Simulation summary

Crystal & Symmetry & System & observed & Theory & Remark & Result \\
\hline
Ti2Ga & #139 & W_Ti, substituted fraction x = 1/18 & - & DFT-r2SCAN & - & density of states within about 0.4 eV of the Fermi energy 0.733 states/eV per atom \\
InGa2BAs4 & #160 & Hg_In, substituted fraction x = 1/4 & - & AM05 & doubtful: it includes the strain energy of another functional's geometry & substitutional energy 0.1 eV \\
M'-gadolinium orthotantalate & - & - & - & BEEF-vdW & - & max. atomic spin moment ms 6.760 Bohr magnetons \\
MnAuAg & #107 & (110) facet, thickness t = 11.7 Å & - & DFT-HSE06 & - & calculated bandgap energy 0.0 eV \\
RbNaHg2Br6 & #148 & - & - & AM05 & - & calculated largest energy gap near the Fermi level 2.568 eV; calculated HOMO-LUMO energy gap ΔEHL 2.568 eV \\
K2NiF4 & I4/mmm & (001) surface, 19.4 Å film & - & sX-LDA & not the ground state & EA 0.7 eV \\
Tl5BiTe4 & #12 & - & - & mTASK & - & calculated bandgap energy 1.2 eV \\
Mg2Cd2HgS5 & #8 & - & - & OFR2 & - & directionally averaged hole effective mass (harmonic mean) 0.483 m0 \\
Ca3Mg2Al7 & C2/m & (100) surface, 9.2 Å film & - & DFT-PBEsol & - & E_surf 0.9 J/m^2 \\
Sc2InAlN4 & #99 & - & - & DFT-r2SCAN & - & electron effective mass m* 0.31 m0 \\
In3Ga4As2Sb5 & #1 & neutral v_As (next to 3 Ga and 1 In), 28-atom simulation cell, with respect to the elemental phases & - & DFT-r2SCAN & - & formation energy E_f 2.7 eV \\
Ag2AlTe3 & #9 & neutral v_Al, 36 atoms/cell & - & DFT-HSE06 & - & density of states within about 0.4 eV of the Fermi energy 0.441 states/eV per atom \\
Sr4In2Ga & - & thin (10-11)-oriented layer, thickness ≈ 14 Å, indices referred to the ordered cell, Ca substituted for the outermost Sr & - & optB88-vdW & - & density of states within about 0.2 eV of the Fermi energy 0.910 states/eV per atom \\
KNbO3 (potassium niobium oxide) & #148 & (10-11) facet, thickness t = 9.1 Å & - & DFT-HSE06 & - & EA 1.4 eV \\
Hf2VN3 & #164 & (10-10) facet, thickness t = 10.8 Å & - & r²SCAN+SOC & doubtful & density of states within about 0.2 eV of the Fermi energy 0.429 states/eV per atom \\
AlB2-type chromium diboride & - & (10-11) facet, thickness t = 5.8 Å & CrB2 (P6/mmm): work function 3.36 eV (probably effective work function, thermionic emission) & TM & doubtful & WF 5.0 eV \\
V4InC2As & P-6m2 & Ti substituting for V (site 2 of 2), 1 in 16 & - & DFT-HSE06 & - & density of states within about 0.4 eV of the Fermi energy 0.423 states/eV per atom \\
Ti6PtGe2 & #189 & neutral Ti_Ge, 27 atoms/cell & - & BEEF-vdW & - & density of states within about 0.4 eV of the Fermi energy 1.079 states/eV per atom \\
TiNbVSn & #216 & (110) facet, thickness t = 4.5 Å & - & DFT-r2SCAN & doubtful & average distance from each atom to its closest neighbor 2.642 Å; slab thickness between the outermost nuclei 3.036 Å; minimum atomic pair distance r_min 2.554 Å \\
As4S3Te3 & Cm & sheet, 1 layer & - & rev-vdW-DF2 & - & formation energy from the elements 0.0 eV per atom \\
2H-SnS2 & P-3m1 & Ge substituting for Sn, 1 in 9 & - & r²SCAN+D3(BJ) & - & substitutional energy 0.9 eV \\
HfPd5Cu2 & C2/m & neutral Pd vacancy (next to 4 Hf and 8 Pd), 32-atom cell & - & DFT-PBEsol & - & density of states within about 0.4 eV of the Fermi energy 0.306 states/eV per atom \\
CsC2N5 & C2/c & (001) surface, 12.0 Å film & - & HSE12 & - & calculated direct band gap 6.098 eV \\
Ta2Pd & #129 & (001) facet, thickness t = 9.3 Å & - & DFT-r2SCAN & - & density of states within about 0.2 eV of the Fermi energy 1.074 states/eV per atom \\
Zr2NbSi2 & #127 & - & - & DFT-r2SCAN & - & single-crystal elastic constant C33 241.0 GPa; single-crystal elastic constant C44 127.8 GPa; Poisson's ratio (Voigt–Reuss–Hill average) 0.216; longitudinal acoustic velocity (polycrystalline average) 7.035 km/s; S-wave velocity of the polycrystalline material 4.233 km/s; θD^el 534.4 K \\
GeBiTe3 & #162 & P_Te, substituted fraction x = 1/18 & - & r²SCAN+D3(BJ) & - & a 7.284 Å; cell length c 7.344 Å; mean nearest-neighbor distance dNN of the dopant site 2.304 Å; per-atom volume change ΔV/V0 -3.201 % \\
Sc3Au2Cu & #123 & (101) facet, thickness t = 12.6 Å & - & HSE12 & doubtful & WF 3.4 eV \\
Mg2La3In4 & #12 & - & - & PET-MAD-S 1.6 (machine-learned potential) & - & formation energy from the elements -0.6 eV per atom \\
TaFePt2 & P4/mmm & neutral Pt-on-Fe antisite, 32-atom cell, from the pure elements & - & DFT-r2SCAN & doubtful & formation energy E_f -0.5 eV \\
Mg2La2Sb2O & #139 & - & - & DFT-HSE06 & - & cell volume per atom 23 Å^3/atom \\
Mg3Y3AuCu2 & #189 & (10-10) facet, thickness t = 6.4 Å & - & v2-sregTM & - & WF 3.1 eV \\
ordered Hf0.5Ti1.5Pd & #99 & (110) facet, thickness t = 8.8 Å & - & DFT-r2SCAN & - & average distance from each atom to its closest neighbor 2.666 Å; slab thickness between the outermost nuclei 6.691 Å; minimum atomic pair distance r_min 2.601 Å \\